When Ag₃Sb [Pmmn] (with +1% equibiaxial strain applied parallel to (010)) is calculated with GGA-PBE, the density of states within about 0.4 eV of the Fermi energy is 0.263 states/eV per atom. We ran GGA-PBE on the point defect P_N in TaMoN [P4/nmm] (1 of 8 replaced) and found that its energy of substitution is 3.2 eV.